DFT results

At the PBEsol level, a neutral Y monovacancy in Y2CSe (No. 194) (32-atom cell) shows an electronic DOS in a window of about ±0.4 eV centered on the Fermi energy of 0.514 states/eV per atom.
At the SG4 level, ScPt2Ag (I4/mmm) shows an electronic DOS in a window of about ±0.4 eV centered on the Fermi energy of 0.364 states/eV per atom.